Calculated properties

amorphous mixed oxide of indium, gallium and zinc in the atomic proportions 5:1:6, Zn atom (bonded to 4 O; 3.76 Å from the defect) at an O vacancy holding one H (charge -1; as H on metal; the missing O was bonded to 2 In and 2 Zn; nearest metals Zn at 1.8 Å, In at 1.9 Å, In at 1.9 Å, Zn at 2.5 Å and Zn at 3.1 Å) by r2SCAN (remark: such values missed their lab check; a learned potential made the glass; the structure isn't a minimum in HSE06; metals trap two of the electrons, and in HSE06 such forms are almost never as stable as charge +1) => ⁶⁷Zn C_Q 20.9 MHz, quadrupolar asymmetry parameter η<sub>Q</sub> 0.20